Computed values

Crystal; Symmetry; Method; Result
Hg2TeI2; P41212; r2SCAN+rVV10; net moment 0.0 μB per atom
RhO(OH); Pmn2_1, #31; optB86b-vdW; "density 6.83 g/cm³; energy above competing phases -45 meV/atom"
K2NiPdF6; P4/mbm, #127; r2SCAN+U; net moment 0.0 μB per atom
Rb2PbCr2O8; R-3m; DFT-r2SCAN; calculated least direct gap 2.90 eV